Simulation summary

We ran DFT-HSE06 on SnGe in P3m1 (at 3 GPa) and found that its DOS near EF (about ±0.2 eV) is 0.068 states/eV per atom.
We ran DFT (LDA) on Ca₂Rh₃Ni in R3̄m (remark: doubtful: it includes the strain energy of another functional's geometry) and found that its formation energy is -0.38 eV/atom.
We ran GW (G₀W₀@r2SCAN) on ZnHfO₃ in R3c and found that its calculated band gap is 5.52 eV.
We ran DFT-PBEsol on CdScGaSe2Te2 in C2 and found that its elastic Debye temperature θD is 145.7 K.
We ran DFT-HSE06 on ordered LiTlS₀.₅Te₁.₅ in C2 (biaxial ε∥ = +0.5%, (001) plane) (remark: without LO-TO splitting) and found that its highest-frequency Γ mode without LO–TO splitting is 360 1/cm.
We ran DFT-PBEsol on SrMgGa₄ in P6/mmm and found that its ρ0λ along c is 16.13 10⁻¹⁶ Ω m².
We ran v2-sregTM on CoPd₅ in Cmmm and found that its total magnetic moment per atom is 0.61 Bohr magnetons per atom.
When Ti₂Ag in I4/mmm is calculated with OFR2, the DOS near EF (about ±0.2 eV) is 0.642 states/eV per atom and the Fermi velocity averaged over the Fermi surface is 3.532 10⁵ m/s.